Simulation summary

* ScNb<sub>2</sub>B<sub>6</sub> (P6/mmm): BEEF-vdW lowest optical phonon at the zone centre (negative if imaginary) 231.9 cm⁻¹
* HfCuPd<sub>3</sub>Zn (R3m): DFT (PBEsol) lowest optical phonon at the zone centre (negative if imaginary) -80.91 cm⁻¹